Calculated properties

According to HSE06 with spin–orbit coupling, holes in PtTaS5 in Cmcm has an absolute Seebeck coefficient S(T = 900 K) at doping level N = 1e+18 cm⁻³ of 3 μV K⁻¹.

At the r²SCAN with spin–orbit coupling level, Pt2CoZr in I4/mmm shows a magnetic anisotropy energy density of 1.41 MJ/m³, an E_MAE of 0.55 meV per magnetic atom, a magnetic anisotropy field H_K of 11 T, a κ (magnetic hardness) of 4.06 and a BH_max limit of 21 kJ/m³.

According to HSE06, AgCr3O9 in C2221 has a largest absolute integrated magnetization in any Cr atomic sphere of 0.80 μB.

At the r2SCAN level, NaHF2 in Pnnm (at 300 kelvin) shows a τ_median of heat-conducting phonons of 3.8 ps.